Simulation summary

According to r2SCAN+SOC, electrons in orthorhombic BiGaSe3 [Ama2] has a maximum PF/τ at 300 K with a Seebeck coefficient of at least 100 μV/K in magnitude of 4.6 ×10¹⁰ W/(m K² s).
According to HSE06+SOC, electrons in cubic Na3Sb [Fm-3m] has a maximum PF/τ at 300 K with a Seebeck coefficient of at least 100 μV/K in magnitude of 6.9 ×10¹⁰ W/(m K² s).
According to r2SCAN+SOC, holes in tetragonal Al2CS [I-42d] has a maximum power factor divided by relaxation time at 300 K of 28 ×10¹⁰ W/(m K² s), a maximum power factor divided by relaxation time at 600 K of 78 ×10¹⁰ W/(m K² s) and a maximum power factor divided by relaxation time at 900 K of 120 ×10¹⁰ W/(m K² s).
According to HSE06+SOC, holes in Ba2MgAsP [Cmc21] has a maximum PF/τ at 300 K with a Seebeck coefficient of at least 100 μV/K in magnitude of 6.9 ×10¹⁰ W/(m K² s).
According to HSE06+SOC, holes in tetragonal Ca5Sb3F [I4/mcm] has a maximum power factor divided by relaxation time at 300 K of 2.8 ×10¹⁰ W/(m K² s), a maximum power factor divided by relaxation time at 600 K of 9.8 ×10¹⁰ W/(m K² s) and a maximum power factor divided by relaxation time at 900 K of 19 ×10¹⁰ W/(m K² s).
According to r2SCAN+SOC, electrons in monoclinic Sb2SeS2 [C2/m] (remark: The undoped crystal's own electrons and holes change the coefficient by 10 μV/K or more up to 10¹⁸ per cm³ at 900 K, and the second set's often at heavier doping and lower temperature too. Those values hang on the gap, and on giving electrons and holes the same relaxation time. r2SCAN usually makes a gap too narrow. HSE06 gives these bands a gap of 1.36 eV) has a maximum power factor divided by relaxation time at 300 K of 9.8 ×10¹⁰ W/(m K² s), a maximum power factor divided by relaxation time at 600 K of 21 ×10¹⁰ W/(m K² s) and a maximum power factor divided by relaxation time at 900 K of 29 ×10¹⁰ W/(m K² s).
According to HSE06+SOC, electrons in orthorhombic AuInSnSe3 [Cmcm] has a maximum power factor divided by relaxation time at 300 K of 9.7 ×10¹⁰ W/(m K² s), a maximum power factor divided by relaxation time at 600 K of 26 ×10¹⁰ W/(m K² s) and a maximum power factor divided by relaxation time at 900 K of 42 ×10¹⁰ W/(m K² s).
According to r2SCAN+SOC, electrons in tetragonal AgIn3P2Te2 [P-4m2] (remark: The undoped crystal's own electrons and holes change the coefficient by 10 μV/K or more up to 10¹⁸ per cm³ at 600 K and up to 10¹⁹ at 900 K, and the second set's often at heavier doping and lower temperature too. Those values hang on the gap, and on giving electrons and holes the same relaxation time. r2SCAN usually makes a gap too narrow. HSE06 gives these bands a gap of 0.60 eV) has a maximum power factor divided by relaxation time at 300 K of 1.0 ×10¹⁰ W/(m K² s), a maximum power factor divided by relaxation time at 600 K of 5.7 ×10¹⁰ W/(m K² s) and a maximum power factor divided by relaxation time at 900 K of 15 ×10¹⁰ W/(m K² s).
According to HSE06+SOC, electrons in chalcopyrite ZnSnP2 [I-42d] has a maximum PF/τ at 300 K with a Seebeck coefficient of at least 100 μV/K in magnitude of 18 ×10¹⁰ W/(m K² s).
According to HSE06+SOC, holes in Sr6Se5 [C2/m] has a maximum power factor divided by relaxation time at 300 K of 15 ×10¹⁰ W/(m K² s), a maximum power factor divided by relaxation time at 600 K of 18 ×10¹⁰ W/(m K² s) and a maximum power factor divided by relaxation time at 900 K of 17 ×10¹⁰ W/(m K² s).
According to HSE06+SOC, electrons in tetragonal HfCuGe [I4/mmm] has a maximum power factor divided by relaxation time at 300 K of 0.14 ×10¹⁰ W/(m K² s), a maximum power factor divided by relaxation time at 600 K of 0.36 ×10¹⁰ W/(m K² s) and a maximum power factor divided by relaxation time at 900 K of 0.34 ×10¹⁰ W/(m K² s).
According to HSE06+SOC, holes in monoclinic ScGeF7 [P21/m] (remark: The holes are so heavy that they may hop rather than move in bands, which the calculation assumes) has a maximum power factor divided by relaxation time at 300 K of 9.4 ×10¹⁰ W/(m K² s), a maximum power factor divided by relaxation time at 600 K of 18 ×10¹⁰ W/(m K² s) and a maximum power factor divided by relaxation time at 900 K of 19 ×10¹⁰ W/(m K² s).
At the r2SCAN+SOC level, electrons in SrBiGaO4 [Cmcm] shows a maximum power factor divided by relaxation time at 300 K of 3.6 ×10¹⁰ W/(m K² s), a maximum power factor divided by relaxation time at 600 K of 10 ×10¹⁰ W/(m K² s) and a maximum power factor divided by relaxation time at 900 K of 20 ×10¹⁰ W/(m K² s).
At the HSE06+SOC level, electrons in tetragonal KAuSe2 [P4/mbm] shows a maximum power factor divided by relaxation time at 300 K of 41 ×10¹⁰ W/(m K² s), a maximum power factor divided by relaxation time at 600 K of 91 ×10¹⁰ W/(m K² s) and a maximum power factor divided by relaxation time at 900 K of 120 ×10¹⁰ W/(m K² s).
According to HSE06+SOC, electrons in stannite-type copper magnesium tin sulfide has a maximum power factor divided by relaxation time at 300 K of 1.8 ×10¹⁰ W/(m K² s), a maximum power factor divided by relaxation time at 600 K of 6.0 ×10¹⁰ W/(m K² s) and a maximum power factor divided by relaxation time at 900 K of 14 ×10¹⁰ W/(m K² s).
According to HSE06+SOC, electrons in monoclinic Ba4O3F2 [C2/m] has a maximum PF/τ at 300 K with a Seebeck coefficient of at least 100 μV/K in magnitude of 8.5 ×10¹⁰ W/(m K² s).